At the DFT-HSE06 level, Hf substituting for Ti (site 2 of 3) in MgTi5Ni6 (C2/m) (1 in 10) shows a substitution energy of 0.01 eV.
At the DFT-r2SCAN level, the point defect Hf_Nb in C1 Nb2 Si1 (No. 194) (1 out of 16) shows a substitution energy of -0.37 eV.
At the DFT-HSE06 level, Al substituting for Sn (site 2 of 3) in CaNb6Sn6 (P6/mmm) (1 in 18) shows a substitution energy of 0.49 eV.
According to DFT-HSE06, the point defect S_P in ordered GaP0.5Sb0.5 (No. 122) (1 out of 10) (remark: doubtful: it includes the strain energy of another functional's geometry) has a substitution energy of 0.89 eV.